tetragonal lead titanium oxide in P4mm, +2.4% biaxial strain in the (001) plane, other dimensions held / DFT-PBEsol / energy difference ΔE with respect to the unstrained lattice 14.22 meV per atom / direction-averaged in-plane stress σip (positive for tension) 7.116 GPa
AgMo3 in Pm-3n / DFT-r2SCAN / density of electronic states g(E) within roughly 0.2 eV on either side of the Fermi level 0.751 states/eV per atom
Nb3CN in R3m, on the lattice of Zr3CN / DFT-PBE / density of electronic states g(E) within roughly 0.2 eV on either side of the Fermi level 0.714 states/eV per atom
ordered Sc0.5In0.5N in R3m, +0.75% uniaxial strain along [11-20] / DFT-PBEsol / average lateral strain -0.262 %